| Crystal | Symmetry | Method | Mean atomic volume [A^3/atom] |
|---|---|---|---|
| CuFeF6 | P21/c | r²SCAN+U | 11.4 |
| monoclinic CsAlS₂ | C2/c, no. 15 | r²SCAN+rVV10 | 30.1 |